Computed values

* Au2In2SnBi [R3m], (11-20) surface, 6.9 Å film: HSE06 (remark: doubtful: it includes the strain energy of another functional's geometry) specific surface energy 0.54 J/m^2
* BSe, point defect $\mathrm{V_{Se}}$ (q = 0) in a sheet, 36 atoms/cell: HSEsol computed widest DOS gap near the Fermi level E$_{F}$ 1.014 eV, computed energy gap between occupied and unoccupied states 0.963 eV
* HfV$_{6}$Ga$_{6}$ intermetallic [Immm], point defect $\mathrm{Hf_{V}}$ (q = 0) (site 2 of 2), pure-element reservoirs, 26-atom supercell: PBEsol formation energy E$_{f}$ 0.83 eV
* AuCu$_{5}$Sn$_{3}$Bi$_{3}$ intermetallic [P3m1]: optB86b-vdW DOS within ~0.4 eV of E$_{F}$ 0.394 states/eV per atom